Computed values

formula  space group  method  result  expt.
scandium orthoaluminate perovskite  Pnma, #62  r²SCAN  mass density 4.30 g cm⁻³; energy above the lowest-energy combination of other phases 14 meV per atom; cohesive energy per atom 6.79 eV per atom  density = 4.28 g/cm³ (perovskite)
MgAl2GeN4  Pmn2_1, #31  r²SCAN  mass density 3.89 g cm⁻³; energy above the lowest-energy combination of other phases 5 meV per atom; cohesive energy per atom 5.17 eV per atom  -
CaGaGe  P6_3/mmc, #194  r²SCAN  mass density 4.56 g cm⁻³; energy above the lowest-energy combination of other phases -23 meV per atom; cohesive energy per atom 3.56 eV per atom; DOS(E_F) 0.24 per eV per atom  -
Mg2Hg3Se5  I-4m2  r²SCAN  mass density 6.18 g cm⁻³; energy above the lowest-energy combination of other phases 17 meV per atom; cohesive energy per atom 2.47 eV per atom  -
BiCuTe2  Pnma  r2SCAN+D4  mass density 7.34 g cm⁻³; energy above the lowest-energy combination of other phases 47 meV per atom  -
CsCl-type TlI  Pm-3m  r2SCAN+rVV10  mass density 7.50 g cm⁻³; energy above the lowest-energy combination of other phases 9 meV per atom; cohesive energy per atom 2.62 eV per atom  density = 7.45 g/cm³ (cubic, calculated from unit cell), cohesive energy = 98.9 kcal/mol (CsCl type)
PtGe7Te16  I-4  r2SCAN+rVV10  mass density 5.97 g cm⁻³; energy above the lowest-energy combination of other phases 97 meV per atom; cohesive energy per atom 3.11 eV per atom; DOS(E_F) 0.17 per eV per atom  -
LaNiIn4  Cmcm, #63  r²SCAN  mass density 7.91 g cm⁻³; energy above the lowest-energy combination of other phases -21 meV per atom; cohesive energy per atom 3.52 eV per atom; DOS(E_F) 0.37 per eV per atom  -
SrNi3Ge2  P6_3/mmc, #194  r²SCAN  mass density 6.83 g cm⁻³; energy above the lowest-energy combination of other phases 4 meV per atom; cohesive energy per atom 4.37 eV per atom; DOS(E_F) 0.43 per eV per atom  -
CdZn4Te4Se  Imm2, #44  r2SCAN+rVV10  mass density 5.69 g cm⁻³; energy above the lowest-energy combination of other phases 13 meV per atom; cohesive energy per atom 2.65 eV per atom  -
CaPt2Ge2  P4/nmm  r²SCAN  mass density 10.18 g cm⁻³; energy above the lowest-energy combination of other phases 15 meV per atom; cohesive energy per atom 5.07 eV per atom; DOS(E_F) 0.41 per eV per atom  -
ZrZnAl2  P4/mmm, #123  r2SCAN+rVV10  mass density 5.27 g cm⁻³; energy above the lowest-energy combination of other phases -14 meV per atom; cohesive energy per atom 4.30 eV per atom; DOS(E_F) 0.23 per eV per atom  -
RbPt2Te3  R-3m  r2SCAN+rVV10  mass density 7.75 g cm⁻³; energy above the lowest-energy combination of other phases -23 meV per atom; cohesive energy per atom 4.08 eV per atom  -
Fe30Pd23  R-3, #148  r²SCAN  mass density 9.55 g cm⁻³; energy above the lowest-energy combination of other phases 92 meV per atom; cohesive energy per atom 4.44 eV per atom; DOS(E_F) 0.63 per eV per atom  -
LaSc2Si4  Immm, #71  r²SCAN  mass density 4.12 g cm⁻³; energy above the lowest-energy combination of other phases 35 meV per atom; cohesive energy per atom 5.14 eV per atom; DOS(E_F) 0.41 per eV per atom  -
Na3POS3 (sodium trithiophosphate)  Cmc2_1, #36  r²SCAN  mass density 2.17 g cm⁻³; energy above the lowest-energy combination of other phases -11 meV per atom; cohesive energy per atom 3.70 eV per atom  -
BaPdTeO6  P312, #149  r²SCAN  mass density 5.63 g cm⁻³; energy above the lowest-energy combination of other phases -63 meV per atom; cohesive energy per atom 4.34 eV per atom  -
ZnTiN2 (zinc titanium nitride)  P6_3/mmc, #194  r²SCAN  mass density 5.96 g cm⁻³; energy above the lowest-energy combination of other phases 304 meV per atom; cohesive energy per atom 4.69 eV per atom  -
Sc12Ni5Al  Immm  r²SCAN  mass density 4.08 g cm⁻³; energy above the lowest-energy combination of other phases 4 meV per atom; cohesive energy per atom 4.52 eV per atom; DOS(E_F) 0.93 per eV per atom  -
TlPb3Se4  Cmmm, #65  r2SCAN+rVV10  mass density 8.32 g cm⁻³; energy above the lowest-energy combination of other phases 25 meV per atom; cohesive energy per atom 3.38 eV per atom; DOS(E_F) 0.39 per eV per atom  -
AgNb2Se4  P3m1  r2SCAN+rVV10  mass density 6.79 g cm⁻³; energy above the lowest-energy combination of other phases 38 meV per atom; cohesive energy per atom 4.76 eV per atom; DOS(E_F) 0.50 per eV per atom  -
Rh2Pd13  P-1, #2  r²SCAN  mass density 11.81 g cm⁻³; energy above the lowest-energy combination of other phases 22 meV per atom; cohesive energy per atom 4.25 eV per atom; DOS(E_F) 0.97 per eV per atom  -
Li3YCu8  P3m1, #156  r²SCAN  mass density 6.04 g cm⁻³; energy above the lowest-energy combination of other phases 18 meV per atom; cohesive energy per atom 3.43 eV per atom; DOS(E_F) 0.40 per eV per atom  -
TiNb3O6  R-3, #148  r²SCAN  mass density 5.37 g cm⁻³; energy above the lowest-energy combination of other phases -53 meV per atom; cohesive energy per atom 6.89 eV per atom  -
Mn2As3O6Br  P2/c, #13  r2SCAN+U+rVV10  mass density 4.42 g cm⁻³; energy above the lowest-energy combination of other phases -16 meV per atom  -
Sr2Ag2Al  Fdd2, #43  revTPSS  mass density 5.16 g cm⁻³; DOS(E_F) 0.81 per eV per atom  -
ZrNiGe  P-62m  r²SCAN  mass density 7.91 g cm⁻³; energy above the lowest-energy combination of other phases 157 meV per atom; cohesive energy per atom 5.44 eV per atom; DOS(E_F) 0.24 per eV per atom  -
Fe2Be3B  R-3m, #166  r²SCAN  mass density 5.12 g cm⁻³; energy above the lowest-energy combination of other phases 13 meV per atom; cohesive energy per atom 4.72 eV per atom; DOS(E_F) 0.27 per eV per atom  -
L10 CoPt  P4/mmm  r²SCAN  mass density 15.79 g cm⁻³; energy above the lowest-energy combination of other phases 3 meV per atom; cohesive energy per atom 5.34 eV per atom; DOS(E_F) 0.70 per eV per atom  CoPt (phase not stated): density = 15.7 g/cm³ (X-ray density)
FeNi2B  Pnma  r²SCAN  mass density 8.02 g cm⁻³; energy above the lowest-energy combination of other phases 37 meV per atom; cohesive energy per atom 5.24 eV per atom; DOS(E_F) 0.53 per eV per atom  -
RhAs2  P21/c  vdW-DF-cx  mass density 8.10 g cm⁻³; energy above the lowest-energy combination of other phases -71 meV per atom  density = 8.09 g/cm³ (CoSb2 type, pycnometry)
Co2Ta9S6  P-62m, #189  r²SCAN  mass density 10.63 g cm⁻³; energy above the lowest-energy combination of other phases -27 meV per atom; cohesive energy per atom 6.64 eV per atom; DOS(E_F) 0.39 per eV per atom  -